Computed values

formula; symmetry; method; remark; result
Na3BeO3; P21/c; r²SCAN; -; "shortest Be–O bond length 1.63 Å; shortest Na–O bond length 2.23 Å"
YNi2Ge2; I4/mmm; r²SCAN; -; "average Y Bader charge 1.74 e; average Ni Bader charge -0.37 e; average Ge Bader charge -0.50 e"
Zr₂SiAsTe₂; P-4m2; r2SCAN+rVV10; -; "V_zz at the Zr nucleus -1.96 ×10²¹ V/m²; EFG asymmetry parameter η at the Zr site 0.49; unsigned quadrupole coupling constant (QCC) of Zr 8.33 MHz; highest ν_NQR(Zr) 2.40 MHz; V_zz at the Si nucleus -7.71 ×10²¹ V/m²; EFG asymmetry parameter η at the Si site 0.00"
MnFeAlS₄; P4₁22; r²SCAN; -; "V_zz at the Mn nucleus 0.159 ×10²¹ V/m²; EFG asymmetry parameter η at the Mn site 0.60; unsigned quadrupole coupling constant (QCC) of Mn 1.27 MHz; highest ν_NQR(Mn) 0.358 MHz; V_zz at the Fe nucleus -0.90 ×10²¹ V/m²; EFG asymmetry parameter η at the Fe site 0.73"
La₂Pt₂In; P4/mbm; r²SCAN; -; formation energy from the elements -1.2 eV per atom
NbMnAl2; P4/mmm; r²SCAN; -; "plasma energy 4.78 eV; v_F,rms 5.46 ×10⁵ m/s; bulk resistivity × electron mean free path 12.7 ×10⁻¹⁶ Ω m²; lowest free-carrier plasma energy 4.07 eV; highest plasma frequency ω_p in any direction 5.10 eV; product of resistivity and electron mean free path along the most favourable axis 11.3 ×10⁻¹⁶ Ω m²"
Cs₂Rb₂PtO₄; C2/m; r²SCAN; -; formation energy from the elements -1.2 eV per atom
VMn₃Ni₁₂; P4/mmm; r²SCAN; -; "per-atom electron population of the occupied V(3d) states 3.9; centroid of the occupied V 3d PDOS (E_F = 0) -2.81 eV; per-atom electron population of the occupied Mn(3d) states 5.7; centroid of the occupied Mn 3d PDOS (E_F = 0) -2.63 eV; per-atom electron population of the occupied Ni(3d) states 8.8; centroid of the occupied Ni 3d PDOS (E_F = 0) -2.24 eV"
La2IrPdZn; P4/nmm; r²SCAN; -; worst-axis resistivity scaling figure of merit ρ_0 × λ 54.3 ×10⁻¹⁶ Ω m²
KLiAgPS4; I-4; r²SCAN; -; "ab-plane hole mass 1.1 mₑ; m_h* (∥ c) 0.93 mₑ"
La₃Sb₂Se; P-3m1; r2SCAN+rVV10; -; "average Bader volume of La 24.2 Å^3; average Bader volume of Sb 43.6 Å^3; average Bader volume of Se 35.3 Å^3"
Y₂ZrCo₉; R-3m; r²SCAN; -; "Y local moment -0.29 Bohr magnetons; Zr local moment -0.49 Bohr magnetons"
Tm2Te4SO14; P-1; r²SCAN; -; effective mass of electrons 2.60 mₑ
Na₂Tl₃InBr₆; C2/m; r2SCAN+rVV10; -; "V_zz at the Na nucleus -0.31 ×10²¹ V/m²; EFG asymmetry parameter η at the Na site 0.49; unsigned quadrupole coupling constant (QCC) of Na 0.781 MHz; highest ν_NQR(Na) 0.406 MHz; V_zz at the In nucleus 3.19 ×10²¹ V/m²; EFG asymmetry parameter η at the In site 0.37"
MgAu5Ga; P4/mmm; r²SCAN; -; "average Bader volume of Mg 5.7 Å^3; average Bader volume of Au 21.7 Å^3; average Bader volume of Ga 11.3 Å^3"
Cu₂PdSnS₄; I-42m; r²SCAN; -; "absorptive part of the interband relative permittivity at 0.5 eV 36; absorptive part of the interband relative permittivity at 0.75 eV 14; absorptive part of the interband relative permittivity at 1 eV 7.7; absorptive part of the interband relative permittivity at 1.25 eV 4.5; absorptive part of the interband relative permittivity at 1.5 eV 5.6; absorptive part of the interband relative permittivity at 2 eV 4.9"
La₂RhGe₃; P6/mmm; r²SCAN; -; "shortest Rh–Ge bond length 2.44 Å; shortest La–Ge bond length 3.27 Å"
La₆RhIr; P-31c; r²SCAN; metallic, and in good metals electrons carry most of the heat; "bulk-to-shear modulus ratio 2.55; longitudinal wave speed c_L 2.89 km/s; shear wave velocity 1.46 km/s; average sound velocity 1.64 km/s; Debye temperature θ_D 149 K; minimum lattice thermal conductivity κ_min 0.30 W/m-K"
Zr3Ni2Pd2Sb4; Pm; r²SCAN; -; "shortest Ni–Sb bond length 2.52 Å; shortest Pd–Sb bond length 2.62 Å; shortest Zr–Ni bond length 2.75 Å; shortest Zr–Sb bond length 2.80 Å"
YCu₂InO₄; P-3m1; r²SCAN; -; "band gap pressure coefficient 35.4 meV/GPa; calculated volume deformation potential of the band gap a_V -4.48 eV; calculated dE_g^dir/d ln V -5.40 eV; B 127 GPa"
ZrCu4Zn5; P4/mmm; r²SCAN; -; "unscreened plasma energy of the conduction electrons 6.88 eV; minimum unscreened ħω_p over polarizations 5.98 eV; lowest-energy plasmon 14.02 eV; Q_LSP (−ε′/ε″) at 633 nm 1.7; solar-weighted absorptance of an optically thick sample 26 %; visible light transmittance of a 10 nm film 46 %"
LaCu₃Te₃; R-3; r2SCAN+rVV10; -; "ΔE_hull 74 meV atom⁻¹; E_coh 4.10 eV per atom; volumetric mass density 6.78 g cm⁻³; ΔE_f with SOC -0.649 eV per atom"
Ba₃Rh₃In; Cmcm; r²SCAN; -; formation energy from the elements -0.4 eV per atom
CuPuSnS3; P21/m; r²SCAN; -; "normalized first moment of the occupied Sn 5s projected density of states about the VBM -5.91 eV; per-atom electron population of the occupied Sn(5p) states 1.6; per-atom electron population of the occupied S(3p) states 4.6; normalized first moment of the occupied S 3p projected density of states about the VBM -3.54 eV"